Calculated properties

Mg replacing In in InAl3P4 in P-43m (ordered phase of the alloy) was studied in HSE06 + a hydrogenic model with r²SCAN's band mass (remark: the host's gap may be too narrow; not checked against measurements), where its acceptor ionization energy (0/−) equals 0.14 eV and its (0/−) thermodynamic transition level below the conduction band edge equals 2.26 eV. Within DFT (r2SCAN), dissolved Re in WSi2 in I4/mmm (rich limits set by the pure elements or spontaneous vacancies, ignoring other compounds) (remark: not checked against measurements; may not be converged with the cell's size; this route is in doubt) is found to have an equilibrium Ea for interstitial diffusion from the ground-state site, W-rich of 9.69 eV and an equilibrium Ea for interstitial diffusion from the ground-state site, Si-rich of 10.62 eV. Within rev-vdW-DF2, Cu(hfac)(cod) adsorbed on Al/Cu-terminated η2-CuAl(001) (axes b < c < a) (cod: 1,5-cyclooctadiene, hfac: hexafluoroacetylacetonate) (remark: this method missed its lab check; an adsorbed state has a lower form, perhaps behind a barrier; some starts fell apart, so it may be short-lived) is found to have an energy of adsorption (negative = exothermic) of -3.26 eV and an E_form (ref. Cu(s), CH4(g), H2O(g), HF(g), H2(g)) of 14.69 eV. CpNi(allyl)/Al(CH3)3/H2 thermal ALD of Ni2Al3 on Al-terminated Ni2Al3(10-11) (doses: 10 Pa for 2 s then 100 Pa for 10 s then 100 Pa for 10 s, with 5 s purges) was studied in a mean-field microkinetic model on optB88-vdW//rev-vdW-DF2 (worse than guessing on published processes) (remark: this model missed its lab check; growth from the precursor alone may be false; the model has no sink for the precursor's carbon, so any that stays limits growth; the cycles deposit an excess of the co-reactant's metal, with solid C favoured; the co-reactant alone keeps depositing its own metal), where its net Al gain per ALD cycle at a substrate temperature of 400 °C equals 2.8 atoms/nm² and its net Ni gain per ALD cycle at a substrate temperature of 400 °C equals 0.00 atoms/nm². a bilayer of ZrSSe (S-Zr-Se from the bottom) on SnS2 in AbC BaC stacking (sites lettered from the bottom, anions in capitals, strained to a common lattice) was studied in optB86b-vdW (remark: not checked against measurements), where its valence band maximum with respect to the top-surface vacuum level equals -5.929 eV and its CBM energy referenced to the top-surface vacuum level equals -5.450 eV. A Ga atom (bonded to 4 O; 2.90 Å from the defect) at an O vacancy holding two H (charge +2; as one H on metal and a hydroxyl; the missing O was bonded to 2 Ga and 1 Zn; nearest metals Ga at 1.9 Å, Ga at 1.9 Å, Ga at 2.9 Å, Zn at 3.0 Å and Zn at 3.3 Å) in amorphous ternary oxide containing gallium and zinc in a mole ratio of 1 to 2 was studied in LAK on r²SCAN geometries (remark: such values missed their lab check; a learned potential made the glass), where its ⁷¹Ga quadrupolar coupling constant C_Q equals -5.7 MHz. the product complex of the gas-phase silylation Hf(N(CH3)2)3Cp + SiH4 → Hf(N(CH3)2)2(SiH3)Cp + HN(CH3)2 (2S+1 = 1) was studied in ωB97M-V//ωB97X-D3(BJ) (remark: not checked against measurements), where its H − H(separated reactants) at 298 K equals 33.8 kJ mol⁻¹. Within RPBE//rev-vdW-DF2, the reaction SiH3CH3* → CH3* + SiH3* on Ni-terminated δ-Ni2Si(100) (axes b < a < c) precovered with 13.4 Si per nm² (A = 1.05 nm²) (remark: the surface itself rearranges; the reactant is unbound in this method, so this means little) is found to have an Ea from the adsorbed reactant of 1.69 eV. An F atom (bonded to Ta; one of 3 alike) of intact adsorbed TaF5 on bare CoSi2(111), ending in a Si-Co-Si trilayer (coverage 0.91 per nm²) was studied in r²SCAN ΔSCF on r²SCAN+rVV10 geometries (remark: its lab check passed, but had no case like this; partly dissociated, with a bond stretched by over 18%), where its BE(F 1s) relative to the Fermi edge with single-line experimental calibration equals 684.92 eV. the surface reaction Hf(NH2)I3_ads → HfI3_ads + NH2_ads at the Hf/N-terminated (100) surface of HfN was studied in rev-vdW-DF2 (remark: this method puts whole depositions too far uphill), where its reaction energy for separately adsorbed reactants and products equals 1.33 eV. Within HSE06 (partly with r²SCAN force constants) + T-matrix and Boltzmann transport, Ge on Zn's site in zinc-blende ZnSe in F-43m (neutral, 1e20 defects/cm³) (remark: the same calculation in r2SCAN missed its lab check; from a small supercell, whose images affect the defect strongly) is found to have a decrease in the lattice contribution to the thermal conductivity at room temperature of 43 % and a 300 K thermal resistivity rise due to defects of 43 m K/kW. Within DLPNO-CCSD(T)/CBS//B3LYP-D4 plus ωB97M-V/SMD solvation, the aqueous SiF3-OSiH3 + OH⁻ reaction (Si–O cleavage, SiO2 cluster model) (1 extra explicit H2O, etchant concentration 1 mol/L, stepwise via adduct) (remark: this method missed its lab check; no saddle was found, so a constrained structure stands in for it; with so few waters the separated reactants lie too high, so the etchant seems too reactive) is found to have a first transition-state free energy with respect to infinitely separated reactants (silicon–oxygen bond formation and hydrogen transfer, 25 °C) of 30.5 kJ mol⁻¹.